DFT results

formula, symmetry, theory, formation energy [eV/atom]
Ti2V2Si3Ge, "Pm, no. 6", DFT-PBE, -0.5